Simulation summary

We ran LAK + Landauer transport on substitutional W on the Al site of the Σ9(221)[1-10] symmetric tilt grain boundary in CsCl-type NiAl (1.35 solute atoms per nm²) (remark: the same calculation in r2SCAN missed its lab check on pure metals' clean boundaries; a lower structure may exist; may not be converged) and found that its specific resistance added to the clean boundary's is 0.1 fΩ m², its specific resistance is 1.28 fΩ m², its mean electron reflection probability is 57.5 % and its Landauer conductance per area is 0.4502 ×10¹⁵ S/m². When an O atom (bonded to 2 In and 2 Zn; 3.15 Å from the defect) at an O vacancy holding one H (charge -1; as H on metal; the missing O was bonded to 1 In, 1 Ga and 1 Zn; nearest metals Ga at 1.7 Å, In at 2.2 Å, Zn at 2.4 Å, Zn at 3.1 Å and Zn at 3.2 Å) in amorphous In-Ga-Zn-O (In:Ga:Zn = 1:1:2) is calculated with LAK on r2SCAN geometries (remark: such values missed their lab check; a learned potential made the glass; it may ionize in a larger cell; metals trap two of the electrons, and in HSE06 such forms are almost never as stable as charge +1), the quadrupole coupling C_Q of ¹⁷O is 2.26 MHz.